ScLuS2F2 [No. 74] by PBEsol -> V/N 14.2 Å³/atom
ZnCd2MgSe4 [No. 160], at the lattice parameters of MgCd2ZnS4 by r2SCAN (remark: without LO-TO splitting) -> ω_max(Γ) 368 cm⁻¹
chalcopyrite GaCuTe2 [No. 122] by PBEsol+D3 -> V/N 26.8 Å³/atom
V2CuCS2 [P3m1] by PBEsol (remark: doubtful) -> basal-plane ρ_e-ph at 300 K 82.35 μΩ·cm, 300 K lattice-scattering resistivity along c 276.6 μΩ·cm, λ_ep 0.924, electron mean free path at 300 K 1.528 nm
D019 Ti3Sn [P63/mmc] by PET-OMat-S (machine-learned potential) (remark: without LO-TO splitting) -> ω_max(Γ) 259 cm⁻¹
RuFrCl6 [No. 148] by PBEsol+SOC (remark: not the ground state) -> largest local magnetic moment (spin contribution) 1.800 μ_B, largest absolute orbital contribution to an atom's magnetic moment 0.010 μ_B
AlCdCuS3 [No. 8], +2% biaxial (001) strain at constant perpendicular cell length by HSE06 -> theoretical E_g 1.81 eV
In3Ru6TaZr2 [No. 65] by HSE06 -> V/N 16.4 Å³/atom